Simulation summary

We ran rev-vdW-DF2 on O-precovered Ru(0001) (9.8 O per nm²) with adsorbed RuCl₂(CO)₂ (cell cross-section 1.02 nm^2) and found that its net Bader charge on the adsorbate is -0.38 e, its work function change on adsorption is -0.15 eV and its highest harmonic wavenumber of the adsorbate is 2020 cm-1.
We ran rev-vdW-DF2 on Al(CH₃)Br adspecies on the Al termination of Al₃Ti(110) and found that its net Bader charge on the adsorbate is -0.53 e, its work function change on adsorption (one adsorbate per 1.4 nm²) is 0.14 eV and its highest harmonic wavenumber of the adsorbate is 3005 cm-1.
We ran r2SCAN+rVV10 on SiHMe3 adsorbed on bare InP(110) (molecular adsorption, coverage 0.68 nm⁻²) and found that its net Bader charge on the adsorbate is 0.04 e and its vacuum level shift on adsorption is -0.53 eV.
When NH2 adsorbed on Si0.5Ge0.5(100), with OH on each dimer's Si and H on its Ge, on alternate sides of the row (coverage 0.82 per nm², intact) is calculated with r2SCAN+rVV10 (remark: one random arrangement of the alloy; at best metastable, as a reacted form is lower in r2SCAN+rVV10; a bond of the surface opens), the net Bader charge on the adsorbate is -0.79 e, the vacuum level shift on adsorption is -0.15 eV and the magnitude of the adsorbate's Hirshfeld spin moment is 0.07 μB.
When SiH₄ adsorbed on fluorinated β-Ga₂O₃(010) with 2.9 terminal and 8.7 bridging F per nm² (molecular adsorption, coverage 0.73 nm⁻²) is calculated with r2SCAN+rVV10 (remark: the surface is metastable, as it has a lower form), the net Bader charge on the adsorbate is 0.15 e and the vacuum level shift on adsorption is -0.52 eV.
We ran r2SCAN+rVV10 on Zr(NMe2)4 adsorbed on bare rutile TiO2(110) (molecular adsorption, coverage 0.87 nm⁻²) (remark: partly dissociated, with a bond stretched by over 18%; the gap nearly closes, so it's sensitive to the cell and method; at best metastable, as a reacted form is lower in r2SCAN+rVV10) and found that its net Bader charge on the adsorbate is 0.43 e and its vacuum level shift on adsorption is -1.03 eV.
We ran r2SCAN+rVV10 on SiCl₄ adsorbed on monolayer WSe₂ (freestanding) (molecular adsorption, coverage 0.66 nm⁻²) and found that its net Bader charge on the adsorbate is -0.01 e and its vacuum level shift on adsorption is -0.05 eV.
When CH₃CHCH adspecies on the Al termination of Al₃Ta(110) is calculated with rev-vdW-DF2, the net Bader charge on the adsorbate is -0.95 e, the work function change on adsorption (one adsorbate per 1.4 nm²) is -0.24 eV and the highest harmonic wavenumber of the adsorbate is 3019 cm-1.
We ran r2SCAN+rVV10 on CF3 adsorbed on bare cubic TaN(100), distorted (coverage 0.65 per nm², intact) (remark: the thin slab distorts; the surface is metastable, as it has a lower form; at best metastable, as a reacted form is lower in r2SCAN+rVV10; a bond of the surface opens) and found that its net Bader charge on the adsorbate is 0.06 e, its work function change on adsorption is 0.21 eV and its magnitude of the adsorbate's Hirshfeld spin moment is 0.00 μB.
When bis(N,N'-diisopropylacetamidinato)cobalt adsorbed on α-cristobalite SiO2(101) with 4.9 single silanols per nm² (coverage 0.61 per nm², intact) is calculated with r2SCAN+rVV10, the net Bader charge on the adsorbate is 0.09 e, the vacuum level shift on adsorption is -0.65 eV and the magnitude of the adsorbate's Hirshfeld spin moment is 2.96 μB.
We ran rev-vdW-DF2 on Al(CH3CH(CH2)CH3)F adsorbed on Al-terminated γ-TiAl(110) and found that its net Bader charge on the adsorbate is -0.62 e, its work function change on adsorption (one adsorbate per 1.37 nm²) is -0.05 eV and its highest harmonic wavenumber of the adsorbate is 3001 cm-1.
When atomic H adsorbed on Mo(110) precovered with 1.1 PhEt per nm² (1.75 nm² cell, PhEt: ethylbenzene) is calculated with rev-vdW-DF2, the net Bader charge on the adsorbate is -0.47 e, the work function change on adsorption is -0.03 eV and the highest harmonic wavenumber of the adsorbate is 1134 cm-1.